DFT results

crystal & symmetry & case & theory & density of states N(E) averaged over approximately E$_{F}$ ± 0.4 eV [states/eV per atom] \\
\hline
Mg3Y2Cu & R-3m & Ag substituting for Cu, 1 in 4 & TM & 0.953 \\